Computed values

## 19-cation-layer free-standing (210) slab of NaCl-type MgO (Fm-3m), pristine surface
r2SCAN+rVV10 results
remark: not checked against measurements
surface stress along the 4.19 Å cell edge (tensile positive): 4.90 N/m
surface stress τ transverse to the 4.19 Å unit-cell edge (τ > 0 tensile): -1.79 N/m
absolute in-plane shear surface stress parallel to the 4.19 Å cell edge: 0.00 N/m

## gaseous WCl2Br3⁻, anion of: tribromodichlorotungsten
ωB97M-V//ωB97X-D3(BJ) results
spin multiplicity of the ground state: 3

## the reaction Ni(dmap)2(g) + 6 SiH2Cl2(g) → NiSi2(s) + 2 CH3N(CH3)CH2C(CH3)O(g) + 4 SiHCl3(g) + 5 H2(g), dmap: 1-dimethylamino-2-propoxide
r2SCAN+rVV10//rev-vdW-DF2 results
remark: this method missed its lab check, putting depositions too far uphill
ZPE-uncorrected reaction energy (electronic energies only): -0.20 eV
ΔG<sub>rxn</sub> (200 °C, each gas at 1 bar): -3.27 eV
ΔG<sub>rxn</sub> (300 °C, each gas at 1 bar): -3.81 eV
ΔG<sub>rxn</sub> (400 °C, each gas at 1 bar): -4.35 eV

## gaseous HfMe(NMe2)2, name: bis(dimethylamido)(methyl)hafnium
ωB97M-V without VV10//ωB97X-D3(BJ) results
remark: not checked against measurements
static isotropic electronic polarizability α<sub>iso</sub>: 20.9 Å³

## cyclo[CCHCHCHCH] adsorbed on Al-terminated γ-TiAl(110)
r2SCAN+rVV10//rev-vdW-DF2 results
remark: the same calculation in rev-vdW-DF2 missed its lab check; the slab's lower magnetic state isn't used
ΔE<sub>form</sub> (ref. CH<sub>4</sub>(g) and H<sub>2</sub>(g)): 6.64 eV

## Al<sub>2</sub>O<sub>3</sub> (amorphous, 7.2 surface OH per nm²), surface Al atom (bonded to 4 O, and to Si of the adsorbate; 1.4 Å below the adsorbate-free surface's top heavy atom) beside reacted SiH2 (turned into H3OSi (with OH from the slab, on Al)), adsorbate coverage of 0.90 per nm²
PBEsol ΔSCF on r2SCAN+rVV10 geometries results
remark: its lab check passed, but had no case like this; one small patch, and a learned potential made the glass; the surface is metastable, as it has a lower form; its calibration, in a metal, may not carry over; other products may be lower
Al 2p3/2 BE (vs. E<sub>vac</sub> of the adsorbate-free surface, one-point calibration to experiment): 79.03 eV

## melt-quenched amorphous InGaZnO<sub>4</sub> (quench rate 270 K/ps), In atom (neighbours O at 2.08, 2.12, 2.21, 2.24, 2.28 and 2.31 Å; nearest metal In at 3.17 Å; 5.89 Å from the defect) at an O vacancy holding one H (charge 0; as H on metal; the missing O was bonded to 1 In, 1 Ga and 2 Zn; nearest metals Ga at 1.8 Å, Zn at 2.1 Å, In at 2.4 Å, Zn at 2.6 Å and Ga at 2.6 Å)
HSE06 on r2SCAN geometries results
remark: a learned potential made the glass; this form is never the stable one in HSE06
s-orbital spin population in the atom's PAW sphere: 0.002 electrons
α minus β p-electron population in the atom's PAW sphere: 0.001 electrons
n<sub>d</sub>↑ − n<sub>d</sub>↓ in the atom's PAW sphere: 0.001 electrons

## the gas-phase dissociative electron attachment e⁻ + ReO2Cl → ReOCl + O⁻
PBE0-D3(BJ)//ωB97X-D3(BJ) results
remark: not checked against measurements
thermochemical threshold at 0 K: 5.25 eV

## the gas-phase reaction Al(NMe2)2 → Al(NMe2) + NMe2
a collision-limit estimate on PBE0-D3(BJ) results
remark: not checked against measurements
log10 of the upper limit to the high-pressure-limit rate constant (s⁻¹) at 200 °C: -2.7
log10 of the upper limit to the high-pressure-limit rate constant (s⁻¹) at 300 °C: 1.0
log10 of the upper limit to the high-pressure-limit rate constant (s⁻¹) at 400 °C: 3.7

## the gas-phase ion-pair formation e⁻ + NbEtCl4 → NbEtCl3⁺ + Cl⁻ + e⁻
ωB97M-V//ωB97X-D3(BJ) results
remark: not checked against measurements
thermochemical threshold at 0 K: 6.83 eV

## amorphous SiO<sub>2</sub> with a methylated surface, used as a model of SiOCH, having 2.8 Si-CH<sub>3</sub> and 1.4 OH per square nanometer, reaction O-H* + SiMe3(NMe2) → O-SiMe3* + HNMe2 (SiMe3(NMe2) = (dimethylamino)trimethylsilane), 1.45 nm² periodic slab, gas held at 10 Pa
transition-state theory on ωB97M-V//r2SCAN+rVV10 results
remark: r2SCAN+rVV10 missed its lab check on sticking probabilities; one patch of a glass that a learned potential made; the slab may have a lower form
lg(r<sub>net</sub> / s⁻¹) per site, competing pathways excluded, T = 150 °C: 0.1
lg(r<sub>net</sub> / s⁻¹) per site, competing pathways excluded, T = 250 °C: -0.4
lg(r<sub>net</sub> / s⁻¹) per site, competing pathways excluded, T = 350 °C: -0.6
lg(r<sub>net</sub> / s⁻¹) per site, competing pathways excluded, T = 450 °C: -0.8

## bixbyite In2O3 (space group Ia-3), N on O's site next to a vacancy of In, charge +2, C1 symmetry, further mode above the host's phonon bands: the 3rd highest of 4, largest on an O with 3 In as neighbours
r²SCAN results
remark: the defect has a further local mode, which wasn't calculated
ω<sub>harm</sub>: 658 cm-1

## SiH<sub>2</sub>Cl<sub>2</sub> on the Si/Ti-terminated C54 TiSi<sub>2</sub>(131) surface (a < b < c setting)
detailed balance with unit sticking on rev-vdW-DF2 results
remark: this method missed its lab check on binding energies; some starts fell apart, so it may be short-lived
common logarithm of the desorption rate coefficient k<sub>des</sub> in s⁻¹ at 200 °C: -0.8
common logarithm of the desorption rate coefficient k<sub>des</sub> in s⁻¹ at 300 °C: 2.1
common logarithm of the desorption rate coefficient k<sub>des</sub> in s⁻¹ at 400 °C: 4.2

## 4H-SiC (space group P63mc), Cl on C's site next to a vacancy of Si, 4H polytype, charge 0, spin 1/2, on the hexagonal site of C and the quasi-cubic site of Si, about C1 symmetry, nucleus: Si with 4 C at 1.84 to 1.90 Å, 1.84 Å from the atom with the most spin, the lower in isotropic coupling's size of 2 such
DD-PBE0 on HSE06 geometries results
atomic spin population (Voronoi partitioning): 0.013 electrons

## anatase (titanium(IV) oxide), Zn interstitial
HSE06 results
minimum Zn–O interatomic distance in charge state +2: 1.95 Å

## octafluorocyclobutane adsorbed on Mo(110), with half a layer of O in threefold hollows (2×1), associative (non-dissociative) adsorption at 0.89 nm⁻²
vdW-DF2 results
remark: not checked against measurements
E<sub>slab</sub>+ads − E<sub>slab</sub> − E<sub>ads</sub>,free: -0.38 eV

## amorphous mixed oxide of indium, gallium and zinc in the atomic proportions 5:1:3, O atom (neighbours Zn at 1.94 Å (which has 4 O), In at 2.19 Å (6 O), In at 2.22 Å (6 O), In at 2.22 Å (6 O)), non-defective cell, melt-quench realization 3, spectrum broadened by 1 eV, photon energies calibrated using the experimental ZnO peak
r2SCAN with half a core hole results
remark: not checked against measurements; a learned potential made the glass
peak absorption cross section at the oxygen K edge (1st peak out of 3): 0.82 Mb
O K-edge absorption cross section at the 2nd of 3 peaks: 0.93 Mb
peak absorption cross section σ<sub>peak</sub> at the oxygen K edge (3rd peak out of 3): 0.93 Mb

## gas-phase ion-pair formation e⁻ + YH(NHMe)2 → YH(NHMe)⁻ + NHMe⁺ (rearranged) + e⁻
ωB97M-V//ωB97X-D3(BJ) results
remark: not checked against measurements
thermochemical threshold at 0 K: 9.14 eV

## amorphous Rh80N20, melt-quenched, atoms at rest
PBEsol + Kubo-Greenwood results
remark: the same calculation in r2SCAN missed its lab check on glasses; some light atoms bonded to each other; a learned potential made the glass
residual resistivity ρ<sub>0</sub>: 94.3 micro-ohm cm

## vacancy-compensated In-doped ZrO<sub>2</sub> (monoclinic, P21/c) with 6.25% In on cation sites and 1.56% vacancies on O sites, film constrained in plane to the (001) net of the polar phase, biaxially strained by -2%, own lowest-energy orientation, alloy modeled by one Zr<sub>30</sub>In<sub>2</sub>O<sub>63</sub> SQS
r2SCAN+rVV10 results
effective coordination number of In: 5.9
mean interatomic distance from In to its bonded neighbors: 2.151 Å
effective coordination number of Zr: 6.6
mean interatomic distance from Zr to its bonded neighbors: 2.121 Å
effective coordination number of O: 3.4
mean interatomic distance from O to its bonded neighbors: 2.122 Å

## gas-phase dissociation Ru(CO)3(NCMe)⁺ → Ru(CO)3 + MeCN⁺, NCMe: acetonitrile
ωB97M-V//ωB97X-D3(BJ) results
remark: not checked against measurements; far from the other functionals
ΔE of dissociation at 0 K: 7.00 eV

## tetragonal vanadium trialuminide (Al<sub>3</sub>V) (space group I4/mmm, #139), 0.2 at% V above stoichiometry, D0_22 (tI8) polymorph
r2SCAN + dilute-defect thermodynamics results
remark: this method missed its lab check on diffusion in compounds; a lower path may exist; uses lower magnetic states in which it wasn't relaxed
Q<sub>2V</sub>,eff (∥ c, 300 °C), E<sub>f</sub>,2V + E<sub>m</sub>,2V: 6.47 eV
c-axis effective activation energy for diffusion mediated by Al interstitials at 300 °C, E<sub>f</sub> + E<sub>m</sub>: 6.73 eV
effective activation energy of V interstitial diffusion along the c axis at 300 °C (formation + migration): 6.30 eV

## vacancy-compensated Ba-doped ZrO<sub>2</sub> (monoclinic, P21/c) with 3.12% Ba on cation sites and 1.56% vacancies on O sites, film constrained in plane to the (001) net of the polar phase, biaxially strained by -2%, own lowest-energy orientation, alloy modeled by one Zr<sub>31</sub>BaO<sub>63</sub> SQS
HSE06 on r2SCAN+rVV10 geometries results
remark: not checked against measurements
shift of the highest occupied level from its position in the polar Pca2_1 film, using anion alignment: -0.09 eV
conduction band minimum relative to that of the polar Pca21 film (aligned at the anions): -0.13 eV

## hexagonal tungsten monocarbide (WC) (space group P-6m2, #187), dissolved Ru, rich limits from the elemental reference phases or the onset of spontaneous vacancy formation, neglecting secondary compound phases
r²SCAN results
remark: not checked against measurements
equilibrium E<sub>a</sub> for interstitial diffusion from the ground-state site, W-rich: 10.68 eV
equilibrium E<sub>a</sub> for interstitial diffusion from the ground-state site, C-rich: 11.14 eV

## GaAs (space group F-43m), in hydrostatic tension
r²SCAN results
Ga-As bond length (most elongated bond) at an average linear strain of 10%: 2.701 Å
Ga-As bond length (most elongated bond) at an average linear strain of 12%: 2.750 Å
Ga-As bond length (most elongated bond) at an average linear strain of 14%: 2.799 Å
Ga-As bond length (most elongated bond) at an average linear strain of 16%: 2.848 Å
Ga-As bond length (most elongated bond) at an average linear strain of 18%: 2.897 Å

## reaction Ti(CH3)2Cp2* → Ti(cyclo[CCHCHCHCH])(CH3)2(Cp)* + H* on Al-terminated Al3Ti(110) precovered with 2.7 CH3CH(CH2)CH3 per nm², periodic surface cell of 1.87 square nanometres
r2SCAN+rVV10//rev-vdW-DF2 results
remark: the same calculation in rev-vdW-DF2 missed its lab check on clean surfaces' barriers; the program warned about an electronic state; an adsorbed state may be short-lived; it may split as it lands; the barrier may be too high, as the path starts above the reactants' lowest state
E<sub>a</sub> from the adsorbed reactant: 1.71 eV

## bare TiN(100), reaction [C2H5O]* + Ru(EtCp)2 → EtCp* + [C2H5O]Ru(EtCp) (Ru(EtCp)2 = bis(ethylcyclopentadienyl)ruthenium) at a full inhibitor layer of ethanol (bound by EtOH → C2H5O* + ½ H2; 6.7 per nm²), less one molecule per cell,, 1.78 nm² cell, gas at 10 Pa
transition-state theory on r2SCAN+rVV10 results
remark: not checked against measurements; a lower path may exist; from a constrained structure, not a true saddle; its electronic state is in doubt; the final products' energy is unknown; with estimated vibrations
lg(r<sub>net</sub> / s⁻¹) per site, competing pathways excluded, T = 150 °C: -61.6
lg(r<sub>net</sub> / s⁻¹) per site, competing pathways excluded, T = 250 °C: -50.0
lg(r<sub>net</sub> / s⁻¹) per site, competing pathways excluded, T = 350 °C: -42.1

## subsurface interstitial O under the Rh(100) surface, the most weakly bound atom of an adsorbed layer of 10.4 O atoms/nm² (6 per cell), with the others left on the surface, most stable site up to 2.15 Å deep
BEEF-vdW on rescaled rev-vdW-DF2 geometries results
remark: the same calculation in rev-vdW-DF2 missed its lab check on pure metals; the layer reconstructs the surface, and other reconstructions may be lower
relative energy (on-surface oxygen taken as zero): 0.68 eV

## transition state of the gas-phase reaction HfCpCl3 + B(OH)(OSiH3)2 → Hf(OB(OSiH3)2)CpCl2 + HCl, singlet path; second reactant: a molecular model of boron's hydroxyl; surface modeled: silica
ωB97X-D3(BJ) results
imaginary frequency magnitude: 305 cm-1
Hirshfeld charge of the first reactant fragment: 0.10 e

## atomic F adsorbed on Si(100)-(2×1), with one F on each dimer atom, coverage 0.85 per nm²
HSE06-D3//r2SCAN+rVV10 results
remark: not checked against measurements; a bond of the surface opens
E<sub>slab</sub>+ads − E<sub>slab</sub> − E<sub>ads</sub>,free: -3.81 eV
adsorption energy per half F<sub>2</sub> molecule consumed, free F<sub>2</sub> as reference: -3.04 eV

## gadolinium-doped wurtzite Al<sub>0.75</sub>Sc<sub>0.25</sub>N (16.7% of cation sites), cell and ions relaxed to zero stress, single Al<sub>28</sub>Sc<sub>12</sub>Gd<sub>8</sub>N<sub>48</sub> SQS cell
r2SCAN+rVV10 results
remark: this method missed its lab check
thickness coupling coefficient kt²: 17.6 %

## bilayer of α-In2Se3-type Ga2Se3 (fourfold side up) on α-In2Se3-type Ga2Se3 (fourfold side down) sliding from AbBcA BaCcB to AbBcA CbAaC stacking, sites labeled bottom to top, uppercase for anions and lowercase for cations
optB86b-vdW results
remark: not checked against measurements
fixed lattice constant (a = a<sub>monolayer</sub>): 3.800 Å
change in the electrostatic potential step (top vacuum minus bottom vacuum): -104.0 mV
switchable 2D polarisation (half the magnitude of the change in vertical dipole per unit area): 0.460 pC/m
2D elastic stiffness constant C<sub>11</sub> of the monolayer: 85.7 N/m
2D elastic stiffness constant C<sub>12</sub> of the monolayer: 37.5 N/m